Within r2SCAN, In₂O₃ in the Ia-3 structure with 3.12% substitution of In by Mn (9.5×10²⁰ cm⁻³) (neutral dopant in a periodic supercell, site coordinated by 6 O, undoped r2SCAN lattice parameters, site symmetry 2, without SOC) (remark: not checked against measurements; another form is close in energy, and other methods may prefer it) is found to have a calculated mean energy of the second-lowest spin-majority Mn d level within the gap, measured from the valence-band maximum of 1.08 eV, a calculated bottom of the second-lowest majority-spin Mn d level in the gap (above the valence band edge) of 1.06 eV, a calculated top of the second-lowest majority-spin Mn d level in the gap (above the valence band edge) of 1.09 eV, a fractional occupation of the second-lowest majority-channel Mn d level in the gap of 100 % and a share on Mn of the second-lowest majority-spin Mn d level in the gap of 52 %.